Calculated properties

substrate-free ZrO<sub>2</sub> film with a thickness of 8 cation layers, cut parallel to the (110) plane of the polar Pca21 crystal, polar axis: c, supercell: 2x1, adsorbates: none; r2SCAN+rVV10 (remark: not checked against measurements); surface energy (mean of both faces): 1.89 J/m2; energy relative to the bulk monoclinic (P21/c) phase: 581.3 meV per cation; energy of the crystal that it was cut from relative to the bulk monoclinic (P21/c) phase: 34.8 meV per cation; magnitude of the difference between its faces' vacuum levels: 0.00 eV